Computed values

At the r²SCAN+rVV10 level, SnSiP in Cmcm shows a P 3p electron count per atom (filled states) of 3.7 and a mean energy of the filled phosphorus 3p states measured from the Fermi level of -4.67 eV.
At the DFT (r2SCAN) level, Sc₅ZrIn₄ in Pmmm shows a mean atomic volume of 22.6 Å^3/atom.
According to DFT (r2SCAN), YGaSn₂ in I4/mmm has an E_form of -0.45 eV atom⁻¹.
At the r²SCAN shifted to the HSE06 gap level, YAs3O9 in Cc shows a refractive index in the long-wavelength limit of 1.65, an ε_inf of 2.74, a n(589 nm) of 1.67, a long-wavelength birefringence of 0.019, a Δn(589 nm) of 0.020 and an Abbe number of 48.
According to DFT (r2SCAN), TmRhIn in P-62m has a N(EF) of 0.56 per eV per atom.
According to DFT (r2SCAN), Hf₂ZnP in P2₁/m has a stiffness coefficient c11 of 264 GPa, a stiffness coefficient c12 of 109 GPa, a stiffness coefficient c13 of 70.2 GPa, a stiffness coefficient c22 of 247 GPa, a stiffness coefficient c23 of 128 GPa and a stiffness coefficient c33 of 219 GPa.
At the r²SCAN+rVV10 level, Rb₄CePm₃S₈ in R-3m shows a minimum Pm–S interatomic distance of 2.84 Å, a minimum Ce–S interatomic distance of 2.87 Å and a minimum Rb–S interatomic distance of 3.32 Å.
According to r²SCAN shifted to the HSE06 gap, CaBe2As2 in P-3m1 has a refractive index in the long-wavelength limit of 2.97, an ε_inf of 8.84, a n(589 nm) of 3.34, a long-wavelength birefringence of 0.128, a Δn(589 nm) of 0.246 and a direct-transition absorption onset at α = 1 × 10⁴ cm⁻¹ of 2.46 eV.
At the DFT (r2SCAN) level, BaCuZnGe₂ in I-4m2 shows a Bader partial charge averaged over Ba sites of 1.23 e, a Bader partial charge averaged over Cu sites of -0.11 e, a Bader partial charge averaged over Zn sites of 0.16 e and a Bader partial charge averaged over Ge sites of -0.64 e.
According to r²SCAN+rVV10 shifted to the HSE06 gap, CsSrMnS₄ in P2₁/m has a calculated absorption edge offset above Eg of 0.02 eV, a direct-transition absorption onset at α = 10 × 10⁴ cm⁻¹ of 1.60 eV, a direct optical absorption coefficient α at λ = 589 nm of 12 per μm and a theoretical maximum power conversion efficiency of a 0.5 μm thick solar cell from direct absorption of 32.5 %.
According to r²SCAN+rVV10, CdGeBi₂ in I-42d has a cadmium 4d density of states at the Fermi energy per eV per cadmium atom of 0.003, a germanium 4s density of states at the Fermi energy per eV per germanium atom of 0.017, a germanium 4p density of states at the Fermi energy per eV per germanium atom of 0.027, a bismuth 6s density of states at the Fermi energy per eV per bismuth atom of 0.004 and a bismuth 6p density of states at the Fermi energy per eV per bismuth atom of 0.090.
According to DFT (r2SCAN), K2Na4Be2O5 in P42/mnm has an energy separation between the two highest valence bands of 0.00 eV.